{"compound": "Cl diffusion along the Σ5 (310)[001] symmetric tilt grain boundary in fcc Rh", "method": "PBEsol", "remark": "the same calculation in r2SCAN missed its lab check; may depend on the cell's width", "activation energy Q for diffusion parallel to [001], incl. any defect formation [eV]": 1.48, "minimum activation energy over directions, referenced to bulk diffusion [eV]": -1.81, "difference between grain-boundary and bulk activation energies plus segregation energy (lowest-barrier direction) [eV]": -3.34}
{"compound": "O diffusion along the Σ27 (115)[1-10] symmetric tilt grain boundary in fcc Cu", "method": "PBEsol", "remark": "the same calculation in r2SCAN missed its lab check", "activation energy Q for diffusion parallel to [11̄0], incl. any defect formation [eV]": 0.37, "activation energy Q for diffusion parallel to [552̄], incl. any defect formation [eV]": 1.31, "minimum activation energy over directions, referenced to bulk diffusion [eV]": -0.20, "difference between grain-boundary and bulk activation energies plus segregation energy (lowest-barrier direction) [eV]": -1.00}
{"compound": "migration of Si atoms through the bulk iridium lattice", "method": "RPBE", "remark": "the same calculation in r2SCAN missed its lab check", "overall diffusion activation energy (migration plus any defect formation) [eV]": 2.99}